Formula & Case & Functional & Remark & Result \\
\hline
corundum (aluminum(III) oxide) & Ge–vacancy complex ($\mathrm{Ge_{Al}}$–$\mathrm{Vac_{Al}}$), charge +1, spin 3/2, about C3 symmetry, nucleus: Al with 6 O at 1.79 to 2.04 Å, 1.94 Å from the atom with the most spin, mean of 3 alike & r2SCAN on HSE06 geometries & a state with opposed spins is lower; the ground state is unsure; the sign means little, as η is near 1 & ²⁷Al C$_Q$ 2.67 MHz \\
2H-aluminium nitride & antisite N on the Al sublattice ($\mathrm{N_{Al}}$), charge +1, spin 1/2, about Cs symmetry, nucleus: Al with 4 N at 1.86 to 2.09 Å, 3.09 Å from the atom with the most spin, mean of 2 alike & hybrid DFT (HSE06) & - & ²⁷Al C$_Q$ 10.9 MHz; asymmetry parameter η 0.43; Voronoi atomic spin population ρ 0.005 electrons; site-projected net spin of p character (PAW sphere) 0.001 electrons; atomic d spin population ρ$_d$ (PAW sphere) 0.001 electrons \\